With r2SCAN meta-GGA, we obtain for Si: the Si(001) surface with 1 B, 2 P and 1 H added, structure db03c8 an energy relative to the starting structure of -1.88 eV.